First-principles data

According to Stillinger-Weber (force field), Cd<sub>3</sub>Hg<sub>2</sub>Zn<sub>2</sub>Te<sub>7</sub> (R3m) (biaxial ε<sub>∥</sub> = +2.25%, (0001) plane) has a volume of 33 Å³ per atom.
According to MACE-MPA-0 (machine-learned potential), ZrGeSi<sub>2</sub>O<sub>8</sub> (Cmm2) has a volume of 10 Å³ per atom.